Simulation summary

Compound	System	Method	Remark	²⁷Al quadrupolar coupling constant [MHz]	EFG asymmetry parameter η
aluminium nitride	Hf–C complex (Hf_Al–C_N), charge -1, spin 1/2, about Cs symmetry, nucleus: Al with 4 N at 1.85 to 1.90 Å, 5.32 Å from the atom with the most spin, mean of 2 alike	HSE06 hybrid DFT	the sign means little, as η is near 1	3.01	0.98